First-principles data

Mn3GaC [Pm-3m] / r²SCAN+DMFT at 600 K with a fixed double counting / resistivity's change with a tenth of the assumed scattering rate: 3 % / paramagnet's power factor at 600 K by DMFT: 0.1 μW/(cm K²) / paramagnet's electronic thermal conductivity at 600 K by DMFT: 6.9 W/(m K)
Sc5Sb4Se [R-3m] / r²SCAN+rVV10 / field gradient Vzz at Sb: -0.70 10²¹ V/m² / asymmetry η of the gradient at Sb: 0.00 / frequency of ¹²¹Sb's highest NQR line: 2.80 MHz
RbNaCrO4 [P31c] / HSE06 / birefringence at 193 nm on HSE06's bands: 0.017 / refractive index at 193 nm on HSE06's bands: 2.02
K2BaCdP2 [Pmc21] / HSE06 / calculated band gap: 1.08 eV